Simulation summary

formula; space group; method; energy of formation [eV per atom]
Ti2Ge; P4/nmm; PBEsol; -0.66